Simulation summary

Formula	Space group	System	Functional	Result
IrRh5Al6	#12	-	DFT (PBEsol)	density of states within about 0.4 eV of the Fermi energy 0.335 states/eV per atom
Hf3Si	#223	Zr incorporated on the Hf sublattice (Zr_Hf), 1 in every 24 substituted	rev-vdW-DF2	density of states within about 0.4 eV of the Fermi energy 1.085 states/eV per atom
TaW4Ge2Si8	#139	As incorporated on the Ge sublattice (As_Ge), 25% As doping	TM	density of states within about 0.4 eV of the Fermi energy 0.196 states/eV per atom
Hf3Ta2NbC6	#2	neutral O in an interstitial position (O_i), cell size N_atoms = 24	HISS	density of states within about 0.4 eV of the Fermi energy 0.194 states/eV per atom
YIrPtSi2	#129	neutral Si vacancy (V_Si) (5-fold site), cell size N_atoms = 40	TASK	density of states within about 0.4 eV of the Fermi energy 0.289 states/eV per atom
SrMg6Al2	#123	-	HSE06 hybrid DFT	density of states within about 0.4 eV of the Fermi energy 0.337 states/eV per atom
Ni7Sn	#225	Mn incorporated on the Ni sublattice (Mn_Ni) (next to 12 Ni), 1 in every 28 substituted	DFT (PBEsol)	density of states within about 0.4 eV of the Fermi energy 1.356 states/eV per atom; spin polarisation in the vicinity of the Fermi level -24.53 %; maximum site-projected spin moment 3.112 μB
BC2V6	R-3	-	DFT (PBEsol)	density of states within about 0.4 eV of the Fermi energy 0.740 states/eV per atom; formation energy referenced to the P-3m1 phases of CV2 and BV2 3.987 meV/atom
Pt3Ag5	#166	Au incorporated on the Ag sublattice (Au_Ag) (site 1 of 3), 1 in every 20 substituted	HSE12s	density of states within about 0.4 eV of the Fermi energy 0.293 states/eV per atom
Ba3In3Ga2	#194	neutral Ba vacancy (V_Ba) (18-fold site), cell size N_atoms = 32	HSE06 hybrid DFT	density of states within about 0.4 eV of the Fermi energy 0.467 states/eV per atom
MgSc2CSn	#10	Cd incorporated on the Mg sublattice (Cd_Mg), 1 in every 6 substituted	r2SCAN-L	density of states within about 0.4 eV of the Fermi energy 0.202 states/eV per atom
NbCo4Ni	#216	-	AM05	density of states within about 0.4 eV of the Fermi energy 1.482 states/eV per atom; spin polarisation in the vicinity of the Fermi level -56.98 %; maximum site-projected spin moment 1.134 μB